DFT results

compound & symmetry & functional & remark & power reflection coefficient at 589 nm [%] & real part of the complex refractive index at 589 nm & imaginary part of the refractive index at 589 nm & real part of the complex refractive index at 193 nm & imaginary part of the refractive index at 193 nm \\
\hline
Mn-Ni compound Mn$_5$Ni & P6$_3$/mmc, No. 194 & PBEsol & doubtful & 63.85 & 3.635 & 4.329 & 1.002 & 2.296 \\